Simulation summary

Calculations on a 4-atom In cluster on θ-TaN(0001) with a full layer of NH in the sites of the next N (minimum-energy surface-parallel geometry) with GGA-PBEsol (remark: an idealized termination) yield a minimum In–In distance within the cluster of 3.08 Å, a min. distance to a surface hydrogen atom of 2.37 Å, a net atomic charge summed over the cluster, Bader method of 1.90 e, a total Hirshfeld spin moment of the cluster of 0.0 μB and an energy to detach the cluster from the support with its shape held frozen (positive if bound) of 2.67 eV.